Simulation summary

GGA-PBEsol run on clean Si(111)-2×2 with adatoms, band of the Si-Si stretch of SiH3 bonded to Si (mixed with the motion of the slab's own bonds; 2 modes per cell) at the reacting site after the step Si2H6(g) → SiH3* + SiH3* (at an adatom and the nearest rest atom (bare Si and bare Si)), 1.5 nm² cell (remark: the product may have lower forms; less sure, as it couples to atoms that were held) finished: intensity-weighted ⟨ν̃_harm⟩ = 467 cm⁻¹
GGA-PBEsol run on hydroxylated (101) face of α-cristobalite SiO₂ with 4.9 OH nm⁻² present as single silanols, band of the Si-O stretch of OH bonded to Si (mixed with the motion of the slab's own bonds; the higher in wavenumber of 2 such; one mode per cell) at the reacting site after the step O-H* + SiMe2(NMe2)2 → O-SiMe(NMe2)2* + CH4, 1.6 nm² supercell (remark: such values missed their lab check in r2SCAN+rVV10; the product may have lower forms) finished: harmonic frequency = 943 cm⁻¹
r²SCAN run on wurtzite gallium(III) nitride [P6₃mc], hydrogen interstitial complexed with a beryllium dopant on a gallium site, charge 0, C3v symmetry, local vibrational mode: the 3rd highest of 5, in a phonon gap (remark: its lab check passed, but had no case like this) finished: harmonic vibrational frequency = 522 cm⁻¹, harmonic wavenumber with deuterium substituted for the hydrogen atom of the defect = 517 cm⁻¹, mode wavenumber in the harmonic approximation (one N 1.01 Å from the defect's H labelled as ¹⁵N rather than ¹⁴N) = 515 cm⁻¹
r²SCAN run on α-aluminium oxide [R3̄c], fluorine dopant on an oxygen site complexed with a carbon dopant on an aluminum site, charge +2, C1 symmetry, local vibrational mode: the highest of 3 (remark: its lab check passed, but had no case like this) finished: harmonic vibrational frequency = 1409 cm⁻¹, ω_harm (¹²C → ¹³C at the defect's C) = 1368 cm⁻¹
PBEsol at r2SCAN's lattice run on m-hafnium dioxide, native oxygen interstitial complexed with the hydrogen interstitial, charge +1, at a 3-fold site of O, C1 symmetry, local vibrational mode: the highest of 4, mainly a stretch of O-H finished: harmonic vibrational frequency = 3272 cm⁻¹
r2SCAN+rVV10 run on β-Si₃N₄(0001) (NH₂: 6.0 nm⁻², NH: 6.0 nm⁻²), band of the antisymmetric C-H stretch of CH3 bonded to N (the higher in wavenumber of 2 such; one mode per cell) at the reacting site after the step N-H* + Hf(NEtMe)4 → N-Hf(NEtMe)3* + HNEtMe, 1.5 nm² supercell (remark: such values missed their lab check in r2SCAN+rVV10; the product may have lower forms) finished: harmonic frequency = 3052 cm⁻¹, anharmonicity-corrected wavenumber (Morse model) = 2914 cm⁻¹, harmonic wavenumber after deuteration (H → D) = 2257 cm⁻¹
r2SCAN+rVV10 run on AlN(101̄0) passivated with one NH₂ group on every outermost Al and one H atom on every outermost N, band of the antisymmetric N-C stretch of CH3 bonded to N (mixed with the skeletal bend at Hf bonded to five N; 2 modes per cell) at the reacting site after the step N-H* + Hf(NMe2)4 → N-Hf(NMe2)3* + HNMe2, 0.9 nm² supercell (remark: noisy force constants; the product may have lower forms) finished: intensity-weighted ⟨ν̃_harm⟩ = 1171 cm⁻¹, harmonic wavenumber after deuteration (H → D) = 1170 cm⁻¹
RPBE at r2SCAN's lattice run on HfZrO4 [Pc], C on O's site next to interstitial H, polar orthorhombic phase, Hf and Zr in alternate (001) planes, charge -1, at a 4-fold site of O, C1 symmetry, local vibrational mode: the 3rd highest of 3 (remark: its lab check passed, but had no case like this; may lie within the host's longitudinal optical band) finished: harmonic vibrational frequency = 779 cm⁻¹